{"formula": "isolated system of one neutral boron atom and one neutral nitrogen atom", "case": "zero of energy at infinitely separated atoms, lowest electronic state obtained", "xc": "scalar-relativistic LDA", "remark": "not checked against measurements", "interaction energy ΔE_int at 0.25 Å [eV]": 562.0, "interaction energy ΔE_int at 0.3 Å [eV]": 373.3, "interaction energy ΔE_int at 0.35 Å [eV]": 259.5, "interaction energy ΔE_int at 0.4 Å [eV]": 188.0, "interaction energy ΔE_int at 0.45 Å [eV]": 140.9, "interaction energy ΔE_int at 0.5 Å [eV]": 108.4}
{"formula": "isolated system of one neutral iron atom and one neutral osmium atom", "case": "zero of energy at infinitely separated atoms, lowest electronic state obtained", "xc": "scalar-relativistic PBE0", "remark": "not checked against measurements", "interaction energy ΔE_int at 0.3 Å [eV]": 10783.6, "interaction energy ΔE_int at 0.35 Å [eV]": 7135.8, "interaction energy ΔE_int at 0.4 Å [eV]": 4821.8, "interaction energy ΔE_int at 0.45 Å [eV]": 3363.1, "interaction energy ΔE_int at 0.5 Å [eV]": 2411.9, "interaction energy ΔE_int at 0.6 Å [eV]": 1299.6}
{"formula": "isolated system of one neutral manganese atom and one neutral lanthanum atom", "case": "zero of energy at infinitely separated atoms, lowest electronic state obtained", "xc": "scalar-relativistic MP2", "remark": "not checked against measurements; less sure, as one determinant describes the pair poorly; far from CCSD(T), as second order isn't enough", "interaction energy ΔE_int at 1.8 Å [eV]": -3.580, "interaction energy ΔE_int at 2 Å [eV]": -2.046}
{"formula": "isolated system of one neutral iron atom and one neutral yttrium atom", "case": "zero of energy at infinitely separated atoms, lowest electronic state obtained", "xc": "scalar-relativistic ωB97M-V", "remark": "not checked against measurements", "interaction energy ΔE_int at 2 Å [eV]": 0.051}
{"formula": "an isolated pair of neutral Rb and Ba atoms", "case": "lowest electronic state found, relative to the separate atoms", "xc": "scalar-relativistic Hartree-Fock", "remark": "not checked against measurements", "interaction energy ΔE_int at 0.8 Å [eV]": 626.6, "interaction energy ΔE_int at 0.9 Å [eV]": 408.0, "interaction energy ΔE_int at 1 Å [eV]": 279.3, "interaction energy ΔE_int at 1.1 Å [eV]": 197.4, "interaction energy ΔE_int at 1.2 Å [eV]": 141.6, "interaction energy ΔE_int at 1.3 Å [eV]": 102.6}
{"formula": "isolated system of one neutral vanadium atom and one neutral rhodium atom", "case": "zero of energy at infinitely separated atoms, lowest electronic state obtained", "xc": "scalar-relativistic PBE0", "remark": "not checked against measurements", "interaction energy ΔE_int at 1.2 Å [eV]": 34.63, "interaction energy ΔE_int at 1.3 Å [eV]": 18.65, "interaction energy ΔE_int at 1.4 Å [eV]": 8.880, "interaction energy ΔE_int at 1.5 Å [eV]": 3.165, "interaction energy ΔE_int at 1.6 Å [eV]": -0.051, "interaction energy ΔE_int at 1.8 Å [eV]": -2.546}
{"formula": "isolated system of one neutral zirconium atom and one neutral technetium atom", "case": "zero of energy at infinitely separated atoms, lowest electronic state obtained", "xc": "scalar-relativistic r2SCAN", "remark": "not checked against measurements", "interaction energy ΔE_int at 0.3 Å [eV]": 10332.4, "interaction energy ΔE_int at 0.35 Å [eV]": 7001.7, "interaction energy ΔE_int at 0.4 Å [eV]": 4984.0, "interaction energy ΔE_int at 0.45 Å [eV]": 3499.8, "interaction energy ΔE_int at 0.5 Å [eV]": 2511.0, "interaction energy ΔE_int at 0.6 Å [eV]": 1404.2}
{"formula": "an isolated pair of neutral Ni and Te atoms", "case": "lowest electronic state found, relative to the separate atoms", "xc": "scalar-relativistic LDA", "remark": "not checked against measurements", "interaction energy ΔE_int at 0.7 Å [eV]": 665.0, "interaction energy ΔE_int at 0.8 Å [eV]": 406.0, "interaction energy ΔE_int at 0.9 Å [eV]": 251.1, "interaction energy ΔE_int at 1 Å [eV]": 152.7, "interaction energy ΔE_int at 1.1 Å [eV]": 92.87, "interaction energy ΔE_int at 1.2 Å [eV]": 57.29}
{"formula": "isolated system of one neutral manganese atom and one neutral thallium atom", "case": "zero of energy at infinitely separated atoms, lowest electronic state obtained", "xc": "scalar-relativistic PBE0", "remark": "not checked against measurements; lacks spin-orbit coupling, which matters here", "interaction energy ΔE_int at 1.6 Å [eV]": 16.40, "interaction energy ΔE_int at 1.8 Å [eV]": 7.009, "interaction energy ΔE_int at 2 Å [eV]": 2.905, "interaction energy ΔE_int at 2.2 Å [eV]": 0.881, "interaction energy ΔE_int at 2.4 Å [eV]": -0.112, "interaction energy ΔE_int at 2.6 Å [eV]": -0.530}
{"formula": "isolated system of one neutral boron atom and one neutral mercury atom", "case": "zero of energy at infinitely separated atoms, lowest electronic state obtained", "xc": "scalar-relativistic LDA", "remark": "not checked against measurements", "interaction energy ΔE_int at 0.2 Å [eV]": 6347.6, "interaction energy ΔE_int at 0.25 Å [eV]": 3922.0, "interaction energy ΔE_int at 0.3 Å [eV]": 2581.0, "interaction energy ΔE_int at 0.35 Å [eV]": 1754.0, "interaction energy ΔE_int at 0.4 Å [eV]": 1226.0, "interaction energy ΔE_int at 0.45 Å [eV]": 882.5}
{"formula": "isolated system of one neutral potassium atom and one neutral titanium atom", "case": "zero of energy at infinitely separated atoms, lowest electronic state obtained", "xc": "scalar-relativistic LDA", "remark": "not checked against measurements", "interaction energy ΔE_int at 1.8 Å [eV]": 2.423, "interaction energy ΔE_int at 2 Å [eV]": 0.690, "interaction energy ΔE_int at 2.2 Å [eV]": -0.059, "interaction energy ΔE_int at 2.4 Å [eV]": -0.487, "interaction energy ΔE_int at 2.6 Å [eV]": -0.783, "interaction energy ΔE_int at 2.8 Å [eV]": -0.967}
{"formula": "isolated system of one neutral rhodium atom and one neutral iodine atom", "case": "zero of energy at infinitely separated atoms, lowest electronic state obtained", "xc": "scalar-relativistic MP2", "remark": "not checked against measurements", "interaction energy ΔE_int at 1.6 Å [eV]": 15.36, "interaction energy ΔE_int at 1.8 Å [eV]": 3.939, "interaction energy ΔE_int at 2 Å [eV]": -0.550, "interaction energy ΔE_int at 2.2 Å [eV]": -2.247}
{"formula": "isolated system of one neutral lithium atom and one neutral nitrogen atom", "case": "zero of energy at infinitely separated atoms, lowest electronic state obtained", "xc": "scalar-relativistic MP2", "remark": "not checked against measurements", "interaction energy ΔE_int at 0.05 Å [eV]": 4502.7, "interaction energy ΔE_int at 0.07 Å [eV]": 2905.3, "interaction energy ΔE_int at 0.1 Å [eV]": 1772.9, "interaction energy ΔE_int at 0.125 Å [eV]": 1274.7, "interaction energy ΔE_int at 0.15 Å [eV]": 956.2, "interaction energy ΔE_int at 0.2 Å [eV]": 577.7}
{"formula": "isolated system of one neutral beryllium atom and one neutral nitrogen atom", "case": "zero of energy at infinitely separated atoms, lowest electronic state obtained", "xc": "scalar-relativistic LDA", "remark": "not checked against measurements", "interaction energy ΔE_int at 1.2 Å [eV]": -1.207, "interaction energy ΔE_int at 1.3 Å [eV]": -2.044}
{"formula": "isolated system of one neutral potassium atom and one neutral vanadium atom", "case": "zero of energy at infinitely separated atoms, lowest electronic state obtained", "xc": "scalar-relativistic CCSD(T)", "remark": "not checked against measurements", "interaction energy ΔE_int at 1.2 Å [eV]": 36.47, "interaction energy ΔE_int at 1.3 Å [eV]": 24.84, "interaction energy ΔE_int at 1.4 Å [eV]": 16.93, "interaction energy ΔE_int at 1.5 Å [eV]": 11.47, "interaction energy ΔE_int at 1.6 Å [eV]": 7.756, "interaction energy ΔE_int at 1.8 Å [eV]": 3.659}
{"formula": "isolated system of one neutral potassium atom and one neutral bismuth atom", "case": "zero of energy at infinitely separated atoms, lowest electronic state obtained", "xc": "scalar-relativistic ωB97M-V", "remark": "not checked against measurements", "interaction energy ΔE_int at 0.3 Å [eV]": 9062.7, "interaction energy ΔE_int at 0.35 Å [eV]": 6115.3, "interaction energy ΔE_int at 0.4 Å [eV]": 4236.8, "interaction energy ΔE_int at 0.45 Å [eV]": 3013.9, "interaction energy ΔE_int at 0.5 Å [eV]": 2208.4, "interaction energy ΔE_int at 0.6 Å [eV]": 1267.4}
{"formula": "an isolated pair of neutral B and Cs atoms", "case": "lowest electronic state found, relative to the separate atoms", "xc": "scalar-relativistic CCSD(T)", "remark": "not checked against measurements; the basis may hold a barely bound electron too tightly", "interaction energy ΔE_int at 0.15 Å [eV]": 9036.9, "interaction energy ΔE_int at 0.45 Å [eV]": 822.3}
{"formula": "an isolated pair of neutral He and Ti atoms", "case": "lowest electronic state found, relative to the separate atoms", "xc": "scalar-relativistic r2SCAN", "remark": "not checked against measurements; r2SCAN's free Ti atom has a configuration that isn't the lowest in CCSD(T)", "interaction energy ΔE_int at 1 Å [eV]": 14.02, "interaction energy ΔE_int at 1.1 Å [eV]": 9.015, "interaction energy ΔE_int at 1.2 Å [eV]": 5.696, "interaction energy ΔE_int at 1.3 Å [eV]": 3.556, "interaction energy ΔE_int at 1.4 Å [eV]": 2.203, "interaction energy ΔE_int at 1.5 Å [eV]": 1.364}
{"formula": "isolated system of one neutral helium atom and one neutral gallium atom", "case": "zero of energy at infinitely separated atoms, lowest electronic state obtained", "xc": "scalar-relativistic ωB97M-V", "remark": "not checked against measurements", "interaction energy ΔE_int at 0.07 Å [eV]": 7601.0, "interaction energy ΔE_int at 0.1 Å [eV]": 4461.5, "interaction energy ΔE_int at 0.125 Å [eV]": 3120.5, "interaction energy ΔE_int at 0.15 Å [eV]": 2281.8, "interaction energy ΔE_int at 0.2 Å [eV]": 1313.6, "interaction energy ΔE_int at 0.25 Å [eV]": 807.2}
{"formula": "isolated system of one neutral iron atom and one neutral tellurium atom", "case": "zero of energy at infinitely separated atoms, lowest electronic state obtained", "xc": "scalar-relativistic PBE0", "remark": "not checked against measurements", "interaction energy ΔE_int at 0.7 Å [eV]": 644.5, "interaction energy ΔE_int at 0.8 Å [eV]": 397.8, "interaction energy ΔE_int at 0.9 Å [eV]": 253.2, "interaction energy ΔE_int at 1 Å [eV]": 162.6, "interaction energy ΔE_int at 1.1 Å [eV]": 103.2, "interaction energy ΔE_int at 1.2 Å [eV]": 66.22}
{"formula": "an isolated pair of neutral In and Bi atoms", "case": "lowest electronic state found, relative to the separate atoms", "xc": "scalar-relativistic Hartree-Fock", "remark": "not checked against measurements", "interaction energy ΔE_int at 0.4 Å [eV]": 8859.2, "interaction energy ΔE_int at 0.45 Å [eV]": 6224.1, "interaction energy ΔE_int at 0.5 Å [eV]": 4530.4, "interaction energy ΔE_int at 0.6 Å [eV]": 2568.8, "interaction energy ΔE_int at 0.7 Å [eV]": 1501.1, "interaction energy ΔE_int at 0.8 Å [eV]": 906.5}
{"formula": "isolated system of one neutral indium atom and one neutral platinum atom", "case": "zero of energy at infinitely separated atoms, lowest electronic state obtained", "xc": "scalar-relativistic Hartree-Fock", "remark": "not checked against measurements; lacks spin-orbit coupling, which matters here", "interaction energy ΔE_int at 1.1 Å [eV]": 199.6, "interaction energy ΔE_int at 1.2 Å [eV]": 130.6, "interaction energy ΔE_int at 1.3 Å [eV]": 86.20, "interaction energy ΔE_int at 1.4 Å [eV]": 56.43, "interaction energy ΔE_int at 1.5 Å [eV]": 36.32, "interaction energy ΔE_int at 1.6 Å [eV]": 23.01}
{"formula": "isolated system of one neutral strontium atom and one neutral barium atom", "case": "zero of energy at infinitely separated atoms, lowest electronic state obtained", "xc": "scalar-relativistic Hartree-Fock", "remark": "not checked against measurements", "interaction energy ΔE_int at 3.75 Å [eV]": 0.265}
{"formula": "an isolated pair of neutral He and Li atoms", "case": "lowest electronic state found, relative to the separate atoms", "xc": "scalar-relativistic PBE0", "remark": "not checked against measurements", "interaction energy ΔE_int at 0.25 Å [eV]": 137.5, "interaction energy ΔE_int at 0.3 Å [eV]": 101.6, "interaction energy ΔE_int at 0.35 Å [eV]": 77.32, "interaction energy ΔE_int at 0.4 Å [eV]": 59.83, "interaction energy ΔE_int at 0.45 Å [eV]": 46.68, "interaction energy ΔE_int at 0.5 Å [eV]": 36.55}